First-principles data

- amorphous In-Ga-Zn oxide (In:Ga:Zn = 2:3:1), In atom (bonded to 6 O; 3.89 Å from the defect) at an O vacancy holding one H (charge +1; as H on metal; the missing O was bonded to 2 Ga and 1 Zn; nearest metals Ga at 1.7 Å, Zn at 2.2 Å, Ga at 2.2 Å, Zn at 2.8 Å and Ga at 3.2 Å): r2SCAN meta-GGA (remark: not checked against measurements; a learned potential made the glass; includes a lasting rearrangement of the glass; without the cell's charged background, about 0.2 eV higher per unit of positive charge; with the core hole its sign may differ) In 1s binding energy shift without final-state effects, relative to the In average in the defect-free film -0.15 eV, initial-state In 1s core-level binding energy shift relative to the same atom in the defect-free structure 0.01 eV
- amorphous indium-zinc oxide (1:1 In:Zn), In atom (bonded to 5 O; 3.95 Å from the defect) at interstitial H (charge -1; as a hydroxyl; nearest metals Zn at 2.5 Å, In at 2.6 Å, In at 2.8 Å, Zn at 2.8 Å and In at 3.5 Å): r2SCAN meta-GGA (remark: not checked against measurements; a learned potential made the glass; it may ionize in a larger cell; metals trap two of the electrons, and in HSE06 such forms are almost never as stable as charge +1; includes a lasting rearrangement of the glass; without the cell's charged background, about 0.2 eV higher per unit of positive charge; with the core hole its sign may differ) In 1s binding energy shift without final-state effects, relative to the In average in the defect-free film -0.04 eV, initial-state In 1s core-level binding energy shift relative to the same atom in the defect-free structure 0.11 eV
- amorphous indium-zinc oxide (5:1 In:Zn), In atom (bonded to 6 O; 3.83 Å from the defect) at an O vacancy holding two H (charge 0; as two H on metals; the missing O was bonded to 3 In; nearest metals In at 2.0 Å, In at 2.1 Å, In at 2.2 Å, In at 3.3 Å and Zn at 3.3 Å): r2SCAN meta-GGA (remark: not checked against measurements; a learned potential made the glass; with the core hole its sign may differ) In 1s binding energy shift without final-state effects, relative to the In average in the defect-free film 0.19 eV, initial-state In 1s core-level binding energy shift relative to the same atom in the defect-free structure -0.17 eV
- amorphous In₂O₃, In atom (bonded to 6 O; 3.70 Å from the defect) at an O vacancy holding two H (charge +2; as one H on metal and a hydroxyl; the missing O was bonded to 3 In; nearest metals In at 2.2 Å, In at 2.3 Å, In at 2.4 Å, In at 3.2 Å and In at 3.2 Å): r2SCAN meta-GGA (remark: not checked against measurements; a learned potential made the glass; without the cell's charged background, about 0.2 eV higher per unit of positive charge; with the core hole its sign may differ) In 1s binding energy shift without final-state effects, relative to the In average in the defect-free film -0.36 eV, initial-state In 1s core-level binding energy shift relative to the same atom in the defect-free structure 0.13 eV